Task: estimate the r²SCAN result for tetragonal Y5Mg4Cu intermetallic (space group P4/mmm, #123).
Answer: states at the Fermi level 0.75 per eV per atom

Task: estimate the r2SCAN+rVV10 result for RbNa2TlI4 (space group P2/m).
Answer: formation energy -1.32 eV/atom